DFT results

PBEsol gives Ru$_{2}$SrO$_{6}$ (P-31m) (biaxial ε$_{∥}$ = -0.75%, (11-20) plane) a volume of 13 Å³/atom.